First-principles data

r²SCAN+rVV10 gives LaCu2AlS4 (space group No. 152) a calculated band gap of 1.27 eV. r2SCAN meta-GGA gives Hf2ZrOs4Ir2Al2Si (01-13) (space group No. 164) a surface energy of 2.73 J/m2. r2SCAN meta-GGA gives LiGaO2 (space group No. 141) a density-of-states mass of the electrons of 0.36 mₑ, a density-of-states mass of the holes of 5.71 mₑ, an electrons' least distance to the next band, among the states near their edge of 2.45 eV, an electron mass in the lightest direction of 0.36 mₑ, an electron mass in the heaviest direction of 0.40 mₑ and a distance from the electrons' edge to the other spin's of 0.00 eV. r²SCAN+U gives Cr7IrTa8O32 (space group No. 1) an energy of formation of -2.76 eV/atom. r²SCAN+rVV10 gives PdS2 (space group No. 61) a bulk modulus of 51 GPa. r2SCAN meta-GGA gives HfZrO4 (space group No. 4) a volume of 11.6 Å³/atom. r²SCAN+rVV10 predicts that AgSbSe2 (space group No. 123) has a density of 6.93 g/cm³, an energy above competing phases of 73 meV/atom, a cohesive energy of 2.98 eV/atom and a states at Fermi level of 0.19 per eV per atom. In experiments on AgSbSe2 (halite, Fm-3m), the density is 6.6 g/cm³. r2SCAN meta-GGA gives La2NiGeO6 (space group No. 148) an energy of formation of -2.74 eV/atom. r²SCAN+rVV10 gives Ta7W (space group No. 229) a shear modulus of 69 GPa and a Young's modulus of 188 GPa. HSE06 hybrid DFT gives chalcopyrite GaAlN2 a calculated band gap of 4.27 eV. r2SCAN meta-GGA gives UB2C (space group No. 166) a volume of 11.3 Å³/atom. G₀W₀@r²SCAN gives Cs3BS3 (space group No. 14) a calculated band gap by G0W0 of 4.57 eV. r2SCAN meta-GGA gives Nd4O5Se (01-11) (space group No. 164) a surface energy of 0.91 J/m2. r²SCAN+rVV10 gives In3GaN4 (2 1 0) (space group No. 31) a surface energy of 1.70 J/m2. r2SCAN meta-GGA predicts that Be2GeCN4 (1 1 0) (space group No. 82) has a surface energy of 1.96 J/m2. r2SCAN meta-GGA predicts that Ru15Os16IrSi32 (space group No. 229) has a volume of 12.5 Å³/atom.